Simulation summary

formula	symmetry	system	measured	functional	remark	surface formation energy [J/m²]
Co (cobalt metal)	Fm-3m, cubic	(111) surface, 4.0 Å slab	Co (Fm-3m): mean surface energy = 2.282 J/m² (high temperature, near melting point)	revPBE	doubtful: it includes the strain energy of another functional's geometry	2.24
HfGe$_2$ (hafnium digermanide)	Cmcm, orthorhombic	(001) surface, 5.6 Å slab	-	MACE-MPA-0 (machine-learned potential)	-	1.44
In (indium metal)	Im-3m, cubic	(110) surface, 15.7 Å slab	In (I4/mmm): mean surface energy = 0.674 J/m² (high temperature, near melting point)	DFT (PBEsol)	-	0.44
PtNiGeSi	P2$_1$/m, monoclinic	(010) surface, 5.3 Å slab	-	PET-OMat-S (machine-learned potential)	-	1.31